compound; system; method; remark; E_m for migration 10 Å away from the lowest-energy site [eV]
interstitial Au in amorphous HfO2; in charge state +1, mean value across supercells; DD-PBE0 on r²SCAN geometries; "not checked against measurements; a learned potential made the glass; may be too low, as a lower state was found; a lower path may be missing"; 3.06
interstitial Ag in amorphous Zr2Al2O7; in charge state 0, mean value across supercells; PBEsol on r²SCAN geometries; "not checked against measurements; a learned potential made the glass; charge or spin leaves the guest in some cells"; 2.25